Simulation summary

compound; space group; system; method; result
Ca2SnGeAs4; I-4; -; HSE06 hybrid DFT; "calculated minimum vertical band gap 1.446 eV; mh* (harmonic average over directions) 0.296 m_0"
Sr2TaNbF14; Pm; (001) in-plane biaxial strain of -1.5%; DFT-LDA; calculated minimum vertical band gap 4.879 eV